[DD-PBE0 on HSE06 geometries] 4H-silicon carbide, pair made of an aluminum-on-silicon substitution and a germanium-on-silicon substitution, 4H polytype, charge 0, spin 1/2, on the hexagonal site of Si and the hexagonal site of Si, about C1 symmetry, nucleus: C with 4 Si at 1.89 to 1.90 Å, 3.0 Å from the atom with the most spin (remark: probably depends on the cell's size): A_iso(¹³C) = 5.30 MHz, ¹³C anisotropic hyperfine parameter b (A∥ = a + 2b) = 8.21 MHz, spin density integrated over the atom's Voronoi cell = 0.073 electrons